Q: What does PBEsol give for a neutral As-on-Zn antisite (site 1 of 2) in CrZn3As2Cl2 (space group Cmm2) (32-atom cell)?
A: The mean radial displacement of the defect's first coordination shell (positive outward) is 0.351 Å and the maximum atomic displacement in the host lattice is 0.718 Å.

Q: What does PBEsol give for a neutral P vacancy (site 4 of 4) in In2GaP2Sb (space group P3m1) (36-atom cell)?
A: The mean radial displacement of the defect's first coordination shell (positive outward) is -0.070 Å and the maximum atomic displacement in the host lattice is 0.843 Å.

Task: estimate the PBEsol result for a neutral nitrogen vacancy defect (Vac_N) (next to 2 In and 4 Ti) in Ti3InN4 (space group No. 221) (32-atom cell).
Answer: mean radial displacement of the defect's first coordination shell (positive outward) -0.072 Å and maximum atomic displacement in the host lattice 0.454 Å

Task: estimate the PBE result for neutral antisite arsenic on the aluminum sublattice (As_Al) (site 2 of 2) in Ga2AlAs3 (space group No. 1) (24-atom cell).
Answer: mean radial displacement of the defect's first coordination shell (positive outward) 0.112 Å and maximum atomic displacement in the host lattice 0.153 Å

Q: What does PBE+D3(BJ) give for neutral antisite niobium on the tungsten sublattice (Nb_W) (site 3 of 3) in NbW3S8 (space group No. 25) (24-atom cell)?
A: The mean radial displacement of the defect's first coordination shell (positive outward) is 0.028 Å and the maximum atomic displacement in the host lattice is 0.031 Å.

Q: What does PBE give for a neutral silicon vacancy defect (Vac_Si) (site 1 of 3) in GeSi5 (space group No. 119) (30-atom cell)?
A: The mean radial displacement of the defect's first coordination shell (positive outward) is -0.220 Å and the maximum atomic displacement in the host lattice is 0.358 Å.

Q: What does PBE+D3(BJ) give for a neutral sulfur vacancy defect (Vac_S) (site 5 of 6) in WMo3S6Se2 (space group No. 156) (36-atom cell)?
A: The mean radial displacement of the defect's first coordination shell (positive outward) is 0.002 Å and the maximum atomic displacement in the host lattice is 0.074 Å.

Q: What does PBE give for a neutral chlorine vacancy defect (Vac_Cl) in Cs2PdCl4 (space group No. 123) (28-atom cell)?
A: The mean radial displacement of the defect's first coordination shell (positive outward) is 0.186 Å and the maximum atomic displacement in the host lattice is 0.312 Å.

Q: What does r2SCAN give for a neutral aluminum vacancy defect (Vac_Al) (site 1 of 3) in D023 ZrAl3 (40-atom cell)?
A: The mean radial displacement of the defect's first coordination shell (positive outward) is -0.021 Å and the maximum atomic displacement in the host lattice is 0.064 Å.

Q: What does PBE give for a neutral O vacancy (next to 2 Sc) in Ba2ScTaO6 (space group P4/mmm) (30-atom cell)?
A: The mean radial displacement of the defect's first coordination shell (positive outward) is 0.093 Å and the maximum atomic displacement in the host lattice is 0.191 Å.

Q: What does LDA give for a neutral phosphorus vacancy defect (Vac_P) (site 2 of 2) in Al4P3As (space group No. 38) (under -1.2% of biaxial strain in the (001) plane, 32-atom cell)?
A: The mean radial displacement of the defect's first coordination shell (positive outward) is -0.142 Å and the maximum atomic displacement in the host lattice is 0.433 Å.

Task: estimate the PBE result for a neutral Si vacancy (site 1 of 2) in SnSi5C6 (space group P31m) (36-atom cell).
Answer: mean radial displacement of the defect's first coordination shell (positive outward) 0.146 Å and maximum atomic displacement in the host lattice 0.239 Å

Task: estimate the rev-vdW-DF2 result for neutral antisite selenium on the molybdenum sublattice (Se_Mo) (next to 6 Se) in MoSeTe (space group No. 187) (24-atom cell).
Answer: mean radial displacement of the defect's first coordination shell (positive outward) 0.121 Å and maximum atomic displacement in the host lattice 0.184 Å

Q: What does r2SCAN give for a neutral copper vacancy defect (Vac_Cu) in Pt3CuAl4 (space group No. 146) (32-atom cell)?
A: The mean radial displacement of the defect's first coordination shell (positive outward) is -0.056 Å and the maximum atomic displacement in the host lattice is 0.110 Å.

Task: estimate the r2SCAN result for a neutral zinc vacancy defect (Vac_Zn) in Mg2HgZnO4 (space group No. 38) (32-atom cell).
Answer: mean radial displacement of the defect's first coordination shell (positive outward) 0.617 Å and maximum atomic displacement in the host lattice 1.278 Å

Q: What does PBE give for a neutral tellurium vacancy defect (Vac_Te) in B1 PbTe (32-atom cell)?
A: The mean radial displacement of the defect's first coordination shell (positive outward) is -0.123 Å and the maximum atomic displacement in the host lattice is 0.562 Å.

Q: What does r2SCAN give for neutral antisite niobium on the zirconium sublattice (Nb_Zr) in ZrNbC2 (space group No. 166) (28-atom cell)?
A: The mean radial displacement of the defect's first coordination shell (positive outward) is -0.042 Å and the maximum atomic displacement in the host lattice is 0.042 Å.

Task: estimate the LDA result for a neutral gallium vacancy defect (Vac_Ga) (site 3 of 4) in InGa2As3 (space group No. 1) (24-atom cell).
Answer: mean radial displacement of the defect's first coordination shell (positive outward) -0.283 Å and maximum atomic displacement in the host lattice 0.389 Å

Q: What does r²SCAN+D3(BJ) give for a neutral S vacancy (next to 1 Mo and 2 W) in WMo2ReS8 (space group Pmm2) (24-atom cell)?
A: The mean radial displacement of the defect's first coordination shell (positive outward) is -0.030 Å and the maximum atomic displacement in the host lattice is 0.106 Å.

Task: estimate the r2SCAN result for a neutral germanium vacancy defect (Vac_Ge) (site 1 of 5) in Ge4Si (space group No. 119) (50-atom cell).
Answer: mean radial displacement of the defect's first coordination shell (positive outward) -0.227 Å and maximum atomic displacement in the host lattice 0.245 Å

Q: What does PBEsol give for a neutral Si-on-Ti antisite in TiSi4C5 (space group R3m) (40-atom cell)?
A: The mean radial displacement of the defect's first coordination shell (positive outward) is -0.094 Å and the maximum atomic displacement in the host lattice is 0.131 Å.

Q: What does r²SCAN+D3(BJ) give for a neutral niobium vacancy defect (Vac_Nb) in NbWSSe3 (space group No. 156) (24-atom cell)?
A: The mean radial displacement of the defect's first coordination shell (positive outward) is 0.055 Å and the maximum atomic displacement in the host lattice is 0.173 Å.

Task: estimate the r2SCAN result for a neutral O vacancy in stishovite (SiO2) (space group P42/mnm) (24-atom cell).
Answer: mean radial displacement of the defect's first coordination shell (positive outward) -0.046 Å and maximum atomic displacement in the host lattice 0.080 Å

Task: estimate the PBE+D3(BJ) result for a neutral molybdenum vacancy defect (Vac_Mo) in WMoS2Se2 (space group No. 187) (24-atom cell).
Answer: mean radial displacement of the defect's first coordination shell (positive outward) -0.090 Å and maximum atomic displacement in the host lattice 0.091 Å